r²SCAN gives Ge on P's site in zinc-blende AlP [F-43m] (charge -1) a displacement of Ge from the lattice site of 0.00 Å.
r²SCAN predicts that a substitutional Ge atom in Si (neutral charge state) has a displacement of Ge from the lattice site of 0.00 Å.